tetragonal CsRbNa2SeTe in P4mm, No. 99
functional: r²SCAN+SOC
energy of mixing ΔE_mix (reference states: Rb2Na2SeTe and Cs2Na2SeTe, both in space group P4mm): 0.950 meV/atom